Computed values

| Crystal | Symmetry | System | Functional | Calculated smallest direct gap [eV] |
|---|---|---|---|---|
| tetragonal AlAsB₂P₂ | I-4m2 | +2% biaxial strain parallel to (001), zero out-of-plane strain | r²SCAN | 0.948 |
| trigonal calcium zinc arsenide CaZn₂As₂ | P-3m1 | (0001) biaxial strain, ε = -3% | DFT-LDA | 0.769 |